crystal  space group  case  theory  remark  result  measured
orthorhombic NiPtCoFe  Pmmm, No. 47  -  r²SCAN  -  D(E) averaged from about 0.2 eV below to about 0.2 eV above E_F 0.470 states/eV per atom; mean Fermi velocity ⟨v_F⟩ 4.925 10⁵ m/s; spin polarization P close to the Fermi level -39.55 %; max. atomic spin moment m_s 3.130 μ_B  -
Mg2Zn2S3Se  Amm2  -2% biaxial strain in the (100) plane  PBE  -  calculated E_gap 2.2 eV  -
15R-zinc(II) sulfide  -  -  mBJ  -  calculated E_g^dir 3.833 eV  ZnS (sphalerite, F-43m): band gap = 3.54 eV (298 K)
tetragonal Cu₄Eu₂BaSi₁₆  I4/mmm, No. 139  -  PBE+U  -  ΔH_f -0.1 eV per atom  -
Zr3N2O3  Cmcm  +1% uniaxial strain along [001]  PET-OMAD-S (machine-learned potential)  -  energy difference ΔE with respect to the unstrained lattice 1.098 meV atom⁻¹; applied uniaxial stress (σ > 0 for tension) 2.445 GPa  -
Ru2B3  P63/mmc  +1% biaxial strain in the (0001) plane, other dimensions held  PET-MAD-S 1.6 (machine-learned potential)  -  energy difference ΔE with respect to the unstrained lattice 3.951 meV atom⁻¹; mean in-plane stress (negative in compression) 6.635 GPa  -
molybdenum(IV) sulfide  -  sheet, on the lattice of MoSe2  PBEsol  without LO-TO splitting  highest Γ-point phonon frequency 452 cm⁻¹  -
Y2Co7B3  P6/mmm  -  PBE  -  lattice constant a 5.026 angstrom; cell length c 12.73 angstrom  a = 5.045 Å (298 K)
monoclinic MoBaP₂O₈  C2/m, No. 12  -  PBEsol  -  minimum first-shell distance around O 1.519 angstrom; first-shell O bond distance (max.) 1.562 angstrom  -
NbTaPdSe₆  -  sheet, on the lattice of PdTaNbS6  PBE  -  work function φ 5.0 eV  -
trigonal PtNa₂C₂  P3̄m1, No. 164  -  PBE  -  volume per atom 19 Å3/atom  -
trigonal SnMgPb₄Te₆  P3̄m1, No. 164  on the lattice of Pb4CdSnTe6  PBE  -  elastic stiffness c33 59.03 GPa; elastic stiffness c44 30.28 GPa  -